[r²SCAN] Rh₄Pb₅ intermetallic (Fmmm): ⟨V_Bader⟩(Rh) = 18.2 Å^3, ⟨V_Bader⟩(Pb) = 23.6 Å^3